* Ti4AlC2P (space group P-6m2): PBEsol net magnetic moment μ 0.00 Bohr magnetons per atom